Compound, Case, Theory, Remark, "log10 of the site-normalized net reaction rate in s⁻¹ at 250 °C, with competing channels neglected", "log10 of the site-normalized net reaction rate in s⁻¹ at 400 °C, with competing channels neglected", "log10 of the site-normalized net reaction rate in s⁻¹ at 550 °C, with competing channels neglected"
amorphous Si3N4 with 4.3×10¹⁴ cm⁻² NH2 and 4.3×10¹⁴ cm⁻² NH, "reaction [C2H3O2]* + MoO2Cl2 → Cl* + [C2H3O2]MoO2Cl at a full inhibitor layer of acetic acid (bound by AcOH + NH2* → C2H3O2* + NH3; 4.3 per nm²), less one molecule per cell,, supercell area 1.16 nm², p_gas = 10 Pa", transition-state theory on r2SCAN+rVV10, "not checked against measurements; from a constrained structure, not a true saddle; its edge-sharing tetrahedra may be unusually reactive; one patch of a glass that a learned potential made; the slab has a lower form; with estimated vibrations", -6.7, -5.3, -4.4